Computed values

According to r²SCAN+U, CrMnO6Sr2 (No. 36) has a net magnetic moment of 0.10 μB/atom.
According to r²SCAN+D3, sodium hydroxide (No. 44) has a net magnetic moment of 0.00 μB/atom.